- α-quartz SiO2(10-10) with 7.6 vicinal silanols per nm², intact adsorbed ZrCl4, coverage 0.76 per nm²: r²SCAN on r²SCAN+rVV10 geometries shift of the vacuum level by the adsorbate (relative to the adsorbate-free surface) 0.53 eV
- the reaction HI* → H* + I* on Rh(111) precovered with 7.0 Cl per nm², 1.01 nm² cell: harmonic transition-state theory on rev-vdW-DF2 (remark: this method missed its lab check on clean surfaces' barriers; any barrier to entering the layer is left out) log10 of the reaction probability per collision from the gas (300 °C, if the layer doesn't block it) -0.7
- bare α-Al2O3(1-102), etch step COF2(g) → COF (on 1 Al and 1 O) + F (on 1 Al) (COF2 breaking its C-F bond), 1.22 nm² cell: r²SCAN+rVV10 (remark: not checked against measurements) adsorption energy before reaction (negative if bound) -0.53 eV, reaction energy (from the separated reactants to the product) -2.72 eV
- MoI<sub>4</sub>_ads + H_ads → MoI<sub>3</sub>_ads + HI_ads on the Si-terminated tetragonal MoSi<sub>2</sub>(112) surface pre-covered by 7.3 hydrogen atoms per square nanometre, lateral cell area: 1.24 nm²: r²SCAN+rVV10//rev-vdW-DF2 (remark: the same calculation in rev-vdW-DF2 missed its lab check on clean surfaces' barriers; the surface itself rearranges; the layer rearranges into a higher form than its reference, and a lower one may exist; it may split as it lands; only an estimate, as no saddle converged) activation barrier from the separately adsorbed reactants 2.14 eV
- amorphous In-Zn oxide (In:Zn = 2:1), In atom (bonded to 5 O; 3.47 Å from the defect) at an O vacancy holding one H (charge +1; as H on metal; the missing O was bonded to 3 In; nearest metals In at 2.0 Å, In at 2.3 Å, In at 3.4 Å, In at 3.6 Å and In at 3.8 Å): HSE06 on r²SCAN geometries (remark: such values missed their lab check, which had only other elements; a learned potential made the glass) quadrupole coupling C_Q of ¹¹⁵In -216 MHz
- IrH(PF<sub>3</sub>)<sub>4</sub>* → Ir(PF<sub>3</sub>)<sub>4</sub>* + H* on Ir(111) precovered with 5.6 NH/nm², lateral cell area: 1.61 nm²: r²SCAN+rVV10//rev-vdW-DF2 (remark: the same calculation in rev-vdW-DF2 missed its lab check on clean surfaces' barriers; the layer has a lower arrangement that the search missed; the search may have missed a lower arrangement of the layer) activation barrier from the adsorbed reactant 0.60 eV, energy of the transition state relative to the gas-phase reactant -0.43 eV
- the aqueous cleavage of the Si-Si bond of Si(SiH3)F2-SiH3 (a cluster model of silicon) by water, no further explicit waters, etchant at 1 mol/L, direct path with no adduct: LC-ωPBE-D3(BJ)/SMD//B3LYP-D4 (remark: this method missed its lab check; the change with temperature is unreliable) log10 of the Eyring rate per bond in s⁻¹ (80 °C, in pure water) -10.5, log10 of the Eyring rate per bond in s⁻¹ (160 °C, in pure water) -7.0
- ZnInGaO4 (space group R3m), Ag on Zn's site, ordered model, charge +1: r2SCAN displacement of Ag from the lattice site 0.15 Å